Simulation summary

rock-salt manganous oxide (space group Fm-3m), (001) facet, 8.9 Å slab; LDA (remark: not the ground state); electronic density of states near the Fermi level (within about 0.2 eV): 0.276 states/eV per atom; near-EF spin polarization: 25.32 %; maximum local spin moment: 4.766 Bohr magnetons
RuNiAl6 intermetallic (space group P-6m2), (11-20) facet, 6.3 Å slab; GGA-PBE (remark: doubtful: it includes the strain energy of another functional's geometry); specific surface energy: 1.2 J/m^2
MoW2O9 (molybdenum tungsten oxide) (space group Cmmm); r²SCAN; modulus of rigidity (Hill average): 119.1 GPa; Young's modulus (Voigt–Reuss–Hill average): 295.0 GPa; Γ-point frequency of the computational cell's topmost phonon branch: 978.9 cm^-1; isotropic Poisson ratio (VRH): 0.238; longitudinal sound velocity vl (polycrystalline): 7.843 km s⁻¹; vt (polycrystal): 4.596 km s⁻¹
Cu3AgI4 (copper silver iodide) (space group P-43m), substitutional Te on the I site, 12.5% Te doping; GGA-PBEsol; lattice parameter a: 6.047 Å
Bi2SbTe3 (space group P3m1), neutral Te vacancy (site 3 of 6), 36-atom supercell; revPBE+D3(BJ); theoretical energy of the lowest unoccupied state relative to the highest occupied state: 0.031 eV
211 MAX phase vanadium aluminium carbide; GGA-PBEsol; electronic density of states near the Fermi level (within about 0.4 eV): 0.540 states/eV per atom
LaCrAsS (space group P4/nmm), neutral La vacancy, 32-atom supercell; GGA-PBEsol; average outward displacement of the defect's nearest neighbors: -0.148 Å; largest displacement of a host atom: 0.153 Å
Pd2Ni5IrSi8 (palladium nickel iridium silicide) (space group Cm); MACE-MPA-0 (machine-learned potential); ΔHf: -0.5 eV/atom
calcium zirconium trioxide (CaZrO3) (space group Imma); GGA-PBE; reciprocal of the direction-averaged inverse hole effective mass: 1.006 m_e
titanium (Ti), (11-20)-oriented slab, t ≈ 9 Å, outermost Ti atoms replaced with Al; GGA-PBEsol; electronic density of states near the Fermi level (within about 0.2 eV): 1.325 states/eV per atom
LaSc2S3 (lanthanum scandium sulfide) (space group Immm); AM05 (remark: doubtful: it includes the strain energy of another functional's geometry); alloy formation enthalpy from the Fm-3m parent compounds LaS and ScS: 83.80 meV atom⁻¹
rutile-type rhodium(IV) oxide, neutral B in an interstitial position, O-rich limit, 24-atom supercell; AM05 (remark: doubtful: it includes the strain energy of another functional's geometry); E_f: -2.4 eV